When Li2MgSn in F-43m, no. 216 is calculated with r²SCAN, the calculated density is 3.36 g/cm³ and the cohesive energy Ec is 2.43 eV/atom.
When Sc2AgAl3 in P-6m2, no. 187 is calculated with r²SCAN, the magnetic moment is 0.00 μ_B/atom.